Computed values

pyrite-type SiN2, substitutional Sb impurity at the Si site, 1 in 8 / WC / net spin magnetisation per cell 0.962 μB / largest atomic spin magnetic moment 0.196 μB